4H-SiC/SiO2 heterostructure formed on the polar faces, added C atom (bonded to 1 C at 1.36 Å and 2 Si at 1.78 Å; 6.1 Å into the 4H-SiC from the interface at the C face (000-1) of 4H-SiC) at interstitial C (charge 0; spin moment 2 μB; 6.1 Å into the 4H-SiC from the interface at the C face (000-1) of 4H-SiC) in a stack by HSE06 (remark: one small model of the interface) -> q_IAO(C) in the ground state -0.64 e